Calculated properties

Within r2SCAN, V3Co2Rh3 (space group Pmmm, no. 47) is found to have a formation energy of -0.23 eV/atom.

Within r2SCAN+U, MgTi2Si4O12 (space group P1, no. 1) is found to have a computed least direct gap of 1.57 eV.

Within r2SCAN, CaY(BO3)2 (space group R-3) (remark: metallic, and in good metals electrons carry most of the heat) is found to have a bulk over shear modulus of 2.55, a longitudinal sound speed of 6.83 km/s, a transverse sound speed of 3.47 km/s, a mean sound speed of 3.89 km/s, a Debye temperature of 501 K and a minimum lattice thermal conductivity of 1.4 W/(m K).

Within r2SCAN+rVV10, AuSiTe (space group Pnma, no. 62) is found to have a computed band gap with spin-orbit coupling of 0.00 eV.

Within r2SCAN, NbCuGe (space group Pnma, no. 62) is found to have a mean interband ε2 from 800 to 2500 nm of 39.

Experimentally, MnAu2 (I4/mmm) has a density of 15.33 g/cm³ (body-centred tetragonal, powder, Debye-Scherrer X-ray diffraction). MnAu2 (space group I4/mmm) was studied in r2SCAN, where its shear modulus equals 33.3 GPa, its Young's modulus equals 92.1 GPa, its Poisson ratio equals 0.38, its density equals 14.8 g/cm³, its hydrostatic bulk modulus equals 130 GPa and its universal anisotropy index equals 6.8.

NaTl2InI4 (space group P2/m) was studied in r2SCAN+rVV10, where its electrons per atom (filled shells, Tl 6s) equals 2.0, its band centre from the valence band top (filled shells, Tl 6s) equals -5.11 eV, its electrons per atom (filled shells, Tl 6p) equals 0.9, its electrons per atom (filled shells, In 5s) equals 1.9, its band centre from the valence band top (filled shells, In 5s) equals -3.18 eV and its electrons per atom (filled shells, In 5p) equals 1.0.

Fe6O7F5 (space group Pm, no. 6) was studied in r2SCAN+U, where its bulk over shear modulus equals 2.16, its longitudinal sound speed equals 6.95 km/s, its transverse sound speed equals 3.72 km/s, its mean sound speed equals 4.15 km/s, its Debye temperature equals 558 K and its minimum lattice thermal conductivity equals 1.6 W/(m K).

Within HSE06, Rb2Pt2RhS4 (space group Fmmm, no. 69) is found to have a computed least direct gap of 1.15 eV.

CaNbRu2 (space group P4/mmm, no. 123) was studied in r2SCAN, where its nearest neighbours (Nb–Ru) equals 2.68 Å and its nearest neighbours (Ca–Ru) equals 3.02 Å.

Within r2SCAN, Mg4Pt2InAl (space group P-6m2, no. 187) is found to have a states at the Fermi level per eV per atom of its element (Pt 5d) of 0.14, a states at the Fermi level per eV per atom of its element (In 5s) of 0.053, a states at the Fermi level per eV per atom of its element (In 5p) of 0.60 and a states at the Fermi level per eV per atom of its element (Al 3p) of 0.58.

Within r2SCAN, Y3HfRu4 (space group P4/mmm, no. 123) is found to have an elastic constant (C11) of 258 GPa, an elastic constant (C12) of 81.0 GPa, an elastic constant (C13) of 78.6 GPa, an elastic constant (C33) of 245 GPa, an elastic constant (C44) of 48.1 GPa and an elastic constant (C66) of 47.5 GPa.